DFT results

According to vdW-DF3-opt2, Cs3Br2 in R-3m has an exfoliation energy normalised by in-plane area of 14.7 meV Å⁻².